Simulation summary

CuNiSrZn (space group R3m, rhombohedral) was studied in r²SCAN, where its ΔHf equals -0.17 eV atom⁻¹. Within r2SCAN+SOC, Na2PS4Tl (space group I-42m, tetragonal) is found to have a ΔHf of -0.86 eV atom⁻¹. Within r²SCAN, Pd2Si3 (space group P63/mmc) is found to have a ΔHf of -0.27 eV atom⁻¹. Within WC, AlGaS3 (space group Cc, monoclinic) is found to have a ΔHf of -0.87 eV atom⁻¹.